[r2SCAN+SOC] Na(C2H5O2N)(NO3) (#9), CB electrons (remark: The electrons are so heavy that they may hop rather than move in bands, which the calculation assumes): peak relaxation-time-normalized power factor at 300 K = 7.0 ×10¹⁰ W/(m K² s), peak relaxation-time-normalized power factor at 600 K = 8.8 ×10¹⁰ W/(m K² s), peak relaxation-time-normalized power factor at 900 K = 7.7 ×10¹⁰ W/(m K² s)
[DFT-r2SCAN] BaBiO(BO3) (#62): conduction-band Fröhlich electron–phonon coupling constant = 2.97, polaron binding energy E_pol (electron) = 138 meV, effective mass of the electron polaron = 1.4 m₀, average LO phonon energy = 45 meV
[DFT-r2SCAN] CaRuO4 (#60): per-axis rms displacement of Ca atoms from equilibrium at 298 K = 0.103 Å, per-axis rms displacement of Ru atoms from equilibrium at 298 K = 0.087 Å, per-axis rms displacement of O atoms from equilibrium at 298 K = 0.111 Å
[r2SCAN+SOC] Rb2PdI2Br4 (#139) (remark: The undoped crystal's own electrons and holes change the coefficient by 10 μV/K or more up to 10¹⁸ per cm³ at 300 K, up to 10¹⁹ at 600 K and up to 10²⁰ at 900 K, and the second set's often at heavier doping and lower temperature too. Those values, of which some even have their sign reversed, hang on the gap, and on giving electrons and holes the same relaxation time. r2SCAN usually makes a gap too narrow. HSE06 gives these bands a gap of 0.85 eV): intrinsic σ/τ along the a axis at 300 K = 0.0022 ×10¹⁸ per Ω m s, intrinsic σ/τ along the a axis at 600 K = 0.097 ×10¹⁸ per Ω m s, intrinsic σ/τ along the a axis at 900 K = 0.42 ×10¹⁸ per Ω m s, c-axis electrical conductivity per relaxation time σ/τ of the undoped material at 300 K = 0.025 ×10¹⁸ per Ω m s, c-axis electrical conductivity per relaxation time σ/τ of the undoped material at 600 K = 1.3 ×10¹⁸ per Ω m s, c-axis electrical conductivity per relaxation time σ/τ of the undoped material at 900 K = 6.8 ×10¹⁸ per Ω m s
[HSE06+SOC] BiIn2S4 (#74): intrinsic carrier concentration at 300 K = 2.4e+21 per cm³, intrinsic carrier concentration at 600 K = 2.4e+21 per cm³, intrinsic carrier concentration at 900 K = 2.4e+21 per cm³
[r2SCAN+rVV10] KSmS2 (R-3m) (remark: 4f levels left out): computed Eg^dir = 3.10 eV
[r2SCAN+SOC] ScF3 (Pm-3m), electrons: S (300 K, doping 1e+18 cm⁻³) = -747 μV K⁻¹, S (300 K, doping 1e+19 cm⁻³) = -549 μV K⁻¹, S (300 K, doping 1e+20 cm⁻³) = -352 μV K⁻¹, S (300 K, doping 1e+21 cm⁻³) = -162 μV K⁻¹
[DFT-r2SCAN] Ti6Ga2N (#123) (remark: has imaginary modes; without LO-TO splitting): highest-frequency Γ mode without LO–TO splitting = 643 cm^-1
[DFT-r2SCAN] Li3AlH6 (R-3): mean on-site interatomic force constant (IFC) for Li = 44 N/m, mean on-site interatomic force constant (IFC) for Al = 249 N/m, mean on-site interatomic force constant (IFC) for H = 72 N/m
[DFT-r2SCAN] PbO2 (C2/m), at 300 K: lattice thermal conductivity = 8.8 W/m-K, isotopically pure lattice thermal conductivity = 8.8 W/m-K, polycrystalline lattice thermal conductivity (100 nm grain size) = 5.6 W/m-K, thermal diffusivity due to phonons = 3.8 mm²/s, constant-volume heat capacity = 2.30 MJ/(m³ K), specific-heat-weighted anharmonic phonon linewidth in percent of frequency = 1.7
[DFT-r2SCAN] Ba3BiO (#221): square root of the mean-square Fermi velocity = 0.50 ×10⁶ m/s, logarithmic average phonon frequency ω_log = 9.6 meV, ħω̄_2 = 13 meV, EPC constant λ × second moment of the phonon energy ⟨ω²⟩ = 69 meV², λ-weighted median phonon energy = 8.8 meV, highest phonon energy ħω_max = 35 meV
[DFT-r2SCAN] BaPd5 (P6/mmm): mean αL (1000 K) = 13.3 10⁻⁶/K, mean αL (1300 K) = 13.5 10⁻⁶/K